r²SCAN predicts that Ir (fcc) sigma-9 (221)[1-10] symmetric tilt boundary containing Ti (solute on the Ir site 3.7 Å away from the interface plane, boundary area of 0.89 nm² per solute atom) (remark: this method missed its lab check) has an energy change on moving the solute from a substitutional site in bulk Ir to the segregation site of -0.23 eV.
r²SCAN predicts that Mn at the coincidence interface of Ir(111) with Al-terminated α-Al2O3(0001) (substituting on the most compressed Ir site, one solute atom per 0.77 nm², matched at 3:1 surface cells, rotated by 30°, Al2O3 strained by -1.1% and -1.1%) (remark: not checked against measurements; an idealized interface, with no sites tried inside the Al2O3; the cell's two interfaces act on each other across the thin layer) has an energy change on moving the solute from a substitutional site in bulk Ir to the segregation site of -0.42 eV.